ZrTiO4 (Pmn21), (100) surface, 5.9 Å film | GGA-PBE | conduction band minimum below the vacuum level: 3.5 eV
Bi2Mg2Ca (P-3m1), (11-20)-oriented surface, 7.1 Å film | HSE06@PBE | conduction band minimum below the vacuum level: 3.6 eV
LiBGeO4 (I-4), (100)-oriented surface, 6.8 Å film | HSE06@PBE | conduction band minimum below the vacuum level: 3.4 eV
ordered Hf0.5Zr0.5Se2, two-dimensional structure | HSE | conduction band minimum below the vacuum level: 4.9 eV
ordered In0.5Ga0.5S (R3m), two-dimensional structure, 2 layers | PBE+D3(BJ) (remark: doubtful) | conduction band minimum below the vacuum level: 4.9 eV
BaTeS2 (P-42_1m), (100)-oriented surface, 7.2 Å film | r²SCAN | conduction band minimum below the vacuum level: 3.9 eV
antifluorite disodium oxide, (111)-oriented surface, 9.6 Å film | DFT-LDA | conduction band minimum below the vacuum level: 1.8 eV
wurtzite gallium(III) phosphide (P6_3mc), (10-10)-oriented surface, 13.3 Å film | HSE06@PBE | conduction band minimum below the vacuum level: 3.6 eV; vs lab value: GaP (F-43m): electron affinity 4 eV (300 K)
AlIn2As3 (I-4m2), (100)-oriented surface, 8.4 Å film | GGA-PBE | conduction band minimum below the vacuum level: 3.9 eV
palladium thiophosphate (P-3m1), two-dimensional structure, 1 layer | DFT-LDA | conduction band minimum below the vacuum level: 4.4 eV
BiSbS3 (P2_1/m), two-dimensional structure, 1 layer | r2SCAN+D3(BJ)-ATM | conduction band minimum below the vacuum level: 5.0 eV
Ga3SeS2 (C2/m), two-dimensional structure, 2 layers | DFT-LDA | conduction band minimum below the vacuum level: 4.3 eV